Q: What does r²SCAN give for SrMgNiGa [R3m]?
A: The mean Bader charge (Sr) is 1.29 e, the mean Bader charge (Mg) is 1.11 e, the mean Bader charge (Ni) is -1.39 e and the mean Bader charge (Ga) is -1.01 e.

Task: estimate the r²SCAN+rVV10 result for Bi2Te7Cl8 [P-1].
Answer: elastic constant (C44) 8.5 GPa, elastic constant (C55) 10.8 GPa, elastic constant (C66) 13.2 GPa, elastic constant (C14) -0.1 GPa, elastic constant (C15) 4.2 GPa and elastic constant (C16) -1.7 GPa

Task: estimate the HSE result for monoclinic CuTeF6 [C2/c, #15].
Answer: calculated least direct gap 3.18 eV and calculated band gap with spin-orbit coupling 3.07 eV

Task: estimate the r²SCAN result for monoclinic K2SrP2O6 [C2/m, #12].
Answer: field gradient Vzz (K) 0.84 ×10²¹ V/m², field gradient's asymmetry (K) 0.24, quadrupole coupling size (K) 1.22 MHz, highest NQR line (K) 0.618 MHz, field gradient Vzz (Sr) -1.87 ×10²¹ V/m² and field gradient's asymmetry (Sr) 0.05

Q: What does r²SCAN give for tetragonal Hf5CrSb2 [I4/mcm, #140]?
A: The electrons per atom (filled shells, Sb 5p) is 3.6 and the band centre from the Fermi level (filled shells, Sb 5p) is -3.95 eV.

Task: estimate the r²SCAN result for monoclinic Ag3MgF6 [P21/c, #14].
Answer: Curie Weiss temperature 5.2 K

Q: What does r²SCAN give for Na3B3O5(OH)2 [Pnma]?
A: The bulk over shear modulus is 2.41, the longitudinal sound speed is 6.04 km/s, the transverse sound speed is 3.12 km/s, the mean sound speed is 3.50 km/s, the Debye temperature is 483 K and the minimum lattice thermal conductivity is 1.5 W/(m K).

Task: estimate the r²SCAN result for tetragonal La2Rh5Si2 [P4/mmm, #123].
Answer: shear modulus 63.6 GPa, Young's modulus 164 GPa, Poisson ratio 0.29, density 8.88 g/cm³, hydrostatic bulk modulus 130 GPa and universal anisotropy index 0.16

Task: estimate the r²SCAN result for CaIr4B4 [P42/n] (remark: metallic, and in good metals electrons carry most of the heat).
Answer: bulk over shear modulus 3.24, longitudinal sound speed 5.19 km/s, transverse sound speed 2.43 km/s, mean sound speed 2.73 km/s, Debye temperature 349 K and minimum lattice thermal conductivity 1.0 W/(m K)

Task: estimate the r²SCAN+rVV10 result for triclinic C9H13AgBr2N4S [P-1, #2].
Answer: field gradient Vzz (Ag) 3.14 ×10²¹ V/m², field gradient's asymmetry (Ag) 0.55, field gradient Vzz (S) 21.8 ×10²¹ V/m², field gradient's asymmetry (S) 0.64, quadrupole coupling size (S) 36.6 MHz and highest NQR line (S) 19.5 MHz

Task: estimate the r²SCAN+rVV10 result for Ba4PI3 [Cmmm].
Answer: reflectance (450 nm) 13 %, reflectance (550 nm) 11 %, reflectance (633 nm) 4 % and reflectance (650 nm) 3 %

Task: estimate the r²SCAN result for monoclinic La2Fe3Ge5 [C2/m, #12].
Answer: nearest neighbours (Fe–Ge) 2.43 Å and nearest neighbours (La–Ge) 3.06 Å

Q: What does r²SCAN+U give for CaNiPdO4 [Imma] (remark: elastically unstable)?
A: The elastic constant (C44) is 56.4 GPa, the elastic constant (C55) is 55.2 GPa and the elastic constant (C66) is -1.8 GPa.

Q: What does r²SCAN+rVV10 shifted to the HSE06 gap give for monoclinic RuC3O3Br2 [C2/m, #12]?
A: The refractive index at long wavelengths is 1.96, the electronic permittivity is 3.84, the refractive index at 589 nm is 2.03, the birefringence at long wavelengths is 0.084, the birefringence at 589 nm is 0.109 and the Abbe number is 20.

Q: What does r²SCAN+rVV10 give for tetragonal BeSe [P4/nmm, #129]?
A: The calculated least direct gap is 3.15 eV.
As measured, BeSe (zincblende, F-43m) has a smallest direct gap of 5.5 eV (direct gap at zone centre).

Q: What does r²SCAN give for SrLaAl [P63/mmc]?
A: The quadrupole coupling size (La) is 29.8 MHz, the highest NQR line (La) is 6.39 MHz, the field gradient Vzz (Al) is 0.42 ×10²¹ V/m², the field gradient's asymmetry (Al) is 0.00, the quadrupole coupling size (Al) is 1.50 MHz and the highest NQR line (Al) is 0.449 MHz.